We ran r2SCAN+D3(BJ) on Sb₁₀Se₃ (R3̄m, no. 166) and found that its a is 4.225 angstrom and its c is 73.94 angstrom. We ran DFT (PBEsol) on Ru_Fe (site 1 of 6) in Fe₆Pt₂PdNi (P4mm, no. 99) (x_Ru = 4.17%) and found that its a is 2.676 angstrom, its c is 17.48 angstrom, its ⟨dNN⟩ (dopant site, 12-fold coordination) is 2.606 angstrom and its volumetric strain based on volume per atom is 0.442 %. We ran r2SCAN meta-GGA on Mn_Fe (8-fold site) in Ti₃VFe₄ (P4/mmm, no. 123) (site fraction 1/16) (remark: doubtful) and found that its a is 2.976 angstrom, its c is 11.97 angstrom, its ⟨dNN⟩ (dopant site, 8-fold coordination) is 2.583 angstrom and its volumetric strain based on volume per atom is -0.400 %. When As_S (next to 4 Bi) in SrBi₂S₄ (Cmcm, no. 63) (x_As = 6.25%) is calculated with HSE06 hybrid DFT, the a is 4.059 angstrom, the b-axis lattice constant is 13.34 angstrom, the c is 13.73 angstrom, the ⟨dNN⟩ (dopant site, 4-fold coordination) is 2.915 angstrom and the volumetric strain based on volume per atom is 1.464 %. We ran r2SCAN meta-GGA on Nb_Zr in Sc₃ZrSn₂ (P4̄m2, no. 115) (site fraction 1/4) and found that its a is 4.241 angstrom, its c is 7.828 angstrom, its ⟨dNN⟩ (dopant site, 12-fold coordination) is 3.116 angstrom and its volumetric strain based on volume per atom is -1.158 %. We ran r2SCAN meta-GGA on Br_Se (next to 4 Mg) in Mg₃Zn₄S₅Se₂ (R3m, no. 160) (site fraction 1/6) and found that its a is 3.956 angstrom, its c is 68.60 angstrom, its ⟨dNN⟩ (dopant site, 4-fold coordination) is 2.724 angstrom and its volumetric strain based on volume per atom is 1.618 %. When GeSi₁₁ (C222, no. 21) is calculated with r2SCAN meta-GGA, the a is 5.460 angstrom, the b-axis lattice constant is 16.38 angstrom and the c is 5.461 angstrom. When Mg₂ZnO₃ (Ama2, no. 40) is calculated with r2SCAN meta-GGA, the a is 5.587 angstrom, the b-axis lattice constant is 7.896 angstrom and the c is 7.855 angstrom.